Ta₂Rh₅Ge in P4/mmm, tetragonal | r2SCAN | bulk modulus: 262 GPa
PbPo₂ in I4/mcm, tetragonal, (112) slab | r2SCAN+rVV10 | surface energy: 0.33 J/m2
Mn₂CoAl in F-43m, cubic | r2SCAN | formation energy: -0.29 eV/atom
Cu16Al15SbSe16S16 in P1, no spin | r2SCANh | calculated band gap: 1.90 eV